Simulation summary

We ran r²SCAN on monoclinic (P21/c) HfO2 with La on 12.5% of the cation sites and compensating vacancies on 3.12% of the O sites (clamped to the polar phase's (001) plane at +2% biaxial strain, in its own lowest orientation, one quasi-random Hf28La4O62 cell) (remark: not checked against measurements) and found that its calculated Eg (counting any defect levels) is 4.2 eV.
When vacancy-compensated Sr-doped ZrO2 in the antipolar Pbca structure, 6.25% Sr on cation sites, 3.12% V_O on O sites (polar-phase (111) in-plane lattice, ε∥ = +2%, this phase in its lowest-energy epitaxial orientation, single quasirandom Zr30Sr2O62 supercell) is calculated with LDA (remark: not checked against measurements), the calculated Eg (counting any defect levels) is 3.6 eV.
When vacancy-compensated In-doped ZrO2 in the antipolar Pbca structure, 6.25% In on cation sites, 1.56% V_O on O sites (polar-phase (001) in-plane lattice, ε∥ = +2%, this phase in its lowest-energy epitaxial orientation, single quasirandom Zr30In2O63 supercell) is calculated with HSE06 on r²SCAN+rVV10 geometries (remark: not checked against measurements), the calculated Eg (counting any defect levels) is 4.9 eV.
When P-InS/SnSe2 with GaSe-type InS above SnSe2, AbC AbbA stacking (site order bottom to top, uppercase = anion, coherently strained layers) is calculated with optB86b-vdW (remark: not checked against measurements), the calculated Eg is 0.7 eV.